crystal  space group  method  result
Ag2Zn2Al3  C2/m  r²SCAN  heat of formation 0.03 eV per atom
Ni12MnSi3  #123  r²SCAN  plasma frequency ωp 2.62 eV; rms electron group velocity at EF 2.13 ×10⁵ m/s; bulk resistivity × electron mean free path 18.7 ×10⁻¹⁶ Ω m²; lowest plasma frequency ωp 2.25 eV; highest plasma frequency ωp in any direction 2.79 eV; ρλ product along the best axis 17.1 ×10⁻¹⁶ Ω m²
Hf2K5F13  #12  r²SCAN  valence-band separation Ev1 − Ev2 0.00 eV
TaZr2B6  #191  r²SCAN  absorption cross section per unit volume of a small sphere in water from 400 to 700 nm 17 μm²/μm³; absorption cross section per unit volume of a small sphere in water from 700 to 1350 nm 6.4 μm²/μm³